Calculated properties

compound & symmetry & functional & volume [A^3/atom] \\
\hline
Cu₂NaK₃As₂ & No. 6 & PET-OMat-S (machine-learned potential) & 26.9 \\